formula; symmetry; system; method; remark; result
Ir3CoCu2Al6; Pmm2; Pd_Cu center (14-fold site), substituted fraction x = 1/8; DFT-r2SCAN; -; "density of states within about 0.4 eV of the Fermi level 0.301 states/eV per atom; spin polarisation near the Fermi level -9.31 %; net spin moment of the cell 3.795 μB; largest spin moment on one atom 1.068 μB"
Hf6NiSe2; P31m; neutral Ni interstitial, 27-atom cell; DFT-HSE06; -; density of states within about 0.4 eV of the Fermi level 0.490 states/eV per atom
Sc4Au3Sn; R-3m; Al_Sn center, substituted fraction x = 1/4; HSEsol; -; density of states within about 0.4 eV of the Fermi level 0.483 states/eV per atom
RhAl5; I4/mcm; neutral V_Al center (9-fold site), 48-site supercell; r2SCAN+SOC; -; density of states within about 0.4 eV of the Fermi level 0.300 states/eV per atom
V11Mo; Immm; -; DFT-PBEsol; -; "density of states within about 0.4 eV of the Fermi level 1.505 states/eV per atom; shear modulus (Hill average) 45.24 GPa; Young's modulus (Hill average) 126.4 GPa; Poisson's ratio (Hill average) 0.397; longitudinal speed of sound in a polycrystal 6.180 km/s; transverse speed of sound in a polycrystal 2.558 km/s"
FeMn2CoNi8; P-31m; -; HSE12s; doubtful: the cell isn't fully relaxed; "density of states within about 0.4 eV of the Fermi level 0.323 states/eV per atom; spin polarisation near the Fermi level -25.14 %; largest spin moment on one atom 4.319 μB"
ZrCu2Ga; P6_3/mmc; Ti_Zr center, substituted fraction x = 1/8; DFT-r2SCAN; -; density of states within about 0.4 eV of the Fermi level 0.413 states/eV per atom
CsCl-type CoSi; Pm-3m; -; DFT-r2SCAN; -; "density of states within about 0.4 eV of the Fermi level 0.522 states/eV per atom; spin polarisation near the Fermi level -64.04 %; largest spin moment on one atom 0.920 μB"
D022 TaAl3; -; Be_Al center (site 1 of 2), with 3.7% beryllium; DFT (LDA); -; density of states within about 0.4 eV of the Fermi level 0.206 states/eV per atom
ThRh4B4; P4_2/nmc; Gd_Th center, substituted fraction x = 1/4; r2SCAN+SOC; -; "density of states within about 0.4 eV of the Fermi level 0.396 states/eV per atom; net spin moment of the cell 7.043 μB; largest spin moment on one atom 6.788 μB; largest orbital moment on one atom, in size 0.003 μB"
4Hc-TaSe2; P63mc; -; HISS; -; density of states within about 0.4 eV of the Fermi level 0.536 states/eV per atom
CaPtIn5; P4/mmm; Ag_In center (11-fold site), substituted fraction x = 1/20; DFT-r2SCAN; -; density of states within about 0.4 eV of the Fermi level 0.314 states/eV per atom
Y3PdZn3Si2; P31m; -; DFT-HSE06; -; density of states within about 0.4 eV of the Fermi level 0.324 states/eV per atom
La5CuBi3; P63/mcm; Pd substituting for Cu, 1 in 4; DFT-HSE06; -; density of states within about 0.4 eV of the Fermi level 0.817 states/eV per atom
TaW4Ir5; P4/mmm; neutral V_Ta center, 40-site supercell; DFT-PBEsol; -; density of states within about 0.4 eV of the Fermi level 0.592 states/eV per atom
Ga2NAs; Pm; P_N center (site 3 of 3), substituted fraction x = 1/6; DFT-r2SCAN; -; density of states within about 0.4 eV of the Fermi level 0.069 states/eV per atom
MgPt6Pd; Fm-3m; Li_Mg center, substituted fraction x = 1/4; DFT-r2SCAN; -; density of states within about 0.4 eV of the Fermi level 0.949 states/eV per atom
Ba2AuGa3Ge4; P-4m2; neutral V_Ga center (4-fold site), 30-site supercell; DFT-HSE06; -; density of states within about 0.4 eV of the Fermi level 0.284 states/eV per atom
Ti3NbGe5Si3; P2; Bi_Ge center (next to 4 Ge, 1 Nb, 5 Si and 4 Ti), substituted fraction x = 1/15; optB86b-vdW; -; density of states within about 0.4 eV of the Fermi level 0.345 states/eV per atom
Hf2MoPtSi2; Pmn2_1; -; r2SCAN+rVV10; -; density of states within about 0.4 eV of the Fermi level 0.511 states/eV per atom
Sc5C; R-3m; -; DFT-PBEsol; -; density of states within about 0.4 eV of the Fermi level 1.301 states/eV per atom
ordered LaPd2Ga1.5Al0.5; C222; Pt_Pd center (site 1 of 3), substituted fraction x = 1/12; DFT-PBEsol; -; density of states within about 0.4 eV of the Fermi level 0.633 states/eV per atom
TaNi; P6_3/mmc; Ag_Ni center, substituted fraction x = 1/18; DFT-HSE06; -; density of states within about 0.4 eV of the Fermi level 0.723 states/eV per atom
HfNi6Sn; P4/mmm; Bi_Sn center, substituted fraction x = 1/4; DFT-HSE06; doubtful: the average over energy may be far from the value at the Fermi level itself, and can even change the other way; density of states within about 0.4 eV of the Fermi level 0.217 states/eV per atom
L12 VPt3; -; Na_Pt center, substituted fraction x = 1/24; DFT-r2SCAN; -; "density of states within about 0.4 eV of the Fermi level 0.830 states/eV per atom; spin polarisation near the Fermi level 64.31 %; net spin moment of the cell 11.01 μB; largest spin moment on one atom 1.799 μB"
C15 TaV2; Fd-3m; Ru_V center, substituted fraction x = 1/16; DFT-HSE06; -; density of states within about 0.4 eV of the Fermi level 0.829 states/eV per atom
MnW3Fe2B4; Amm2; -; DFT-PBEsol; -; "density of states within about 0.4 eV of the Fermi level 0.613 states/eV per atom; spin polarisation near the Fermi level -21.41 %; largest spin moment on one atom 1.853 μB; energy of mixing from Mn2FeB2 and W2FeB2 in the P4/mbm structure 6.713 meV/atom"
TaSi2; P3_212; Lu_Ta center, substituted fraction x = 1/9; DFT-PBEsol; -; density of states within about 0.4 eV of the Fermi level 0.271 states/eV per atom
ordered CaZn2In0.5Ga1.5; C222; Li_Zn center (site 1 of 3), substituted fraction x = 1/12; r2SCAN+SOC; -; density of states within about 0.4 eV of the Fermi level 0.339 states/eV per atom
Sc4AsS4; I4/m; -; HSEsol; -; density of states within about 0.4 eV of the Fermi level 0.232 states/eV per atom
SrCuGe; P2_13; -; DFT-r2SCAN; doubtful: the average over energy may be far from the value at the Fermi level itself, and can even change the other way; density of states within about 0.4 eV of the Fermi level 0.457 states/eV per atom
ScPt5Si; P4/mmm; neutral Pt-on-Si antisite, 28-atom cell; DFT-PBEsol; -; density of states within about 0.4 eV of the Fermi level 0.509 states/eV per atom